Computed values

Sr2AgHgCdV3O12 (Ibca), (001) surface by DFT (r2SCAN) (remark: may be polar) → specific surface energy 0.75 J m⁻²